Task: estimate the GW (G0W0@PBEsol) result for rhombohedral ordered Sc0.5Al0.5N (R-3m).
Answer: computed energy gap 2.00 eV

Q: What does HSE06 give for GeSb2SeTe3 (R3m) (remark: doubtful: the step to a band edge, which was taken from another method's bands, may not hold here)?
A: The computed energy gap is 0.42 eV.

Task: estimate the LAK result for tetragonal Ag6CdLi (P4/mmm).
Answer: computed energy gap 0.00 eV

Task: estimate the LDA result for monoclinic FeNiPt2 (P2/m).
Answer: computed energy gap 0.00 eV